First-principles data

formula  symmetry  case  theory  remark  result
Zn2CdSe3  -  neutral cadmium vacancy defect in a sheet, 36-atom cell, from the pure elements  LDA  doubtful: it includes the strain energy of another functional's geometry  defect formation energy 2.30 eV
SrMgGa4  P6/mmm  -  SevenNet-0 (machine-learned potential)  -  G_Hill 7.97 GPa; VRH-averaged elastic modulus E 22.30 GPa; C11 48.73 GPa; C12 34.09 GPa; C13 29.92 GPa; C33 45.94 GPa
ordered InTa0.5Nb0.5N2  P-6m2  neutral indium on the niobium site, 32-atom cell, from the pure elements  PET-OMAD-S (machine-learned potential)  -  defect formation energy 4.72 eV
IrCuLaGe2  I-4m2  palladium at the iridium position, 1 in 5  MACE-MPA-0 (machine-learned potential)  -  ΔE_sub -0.59 eV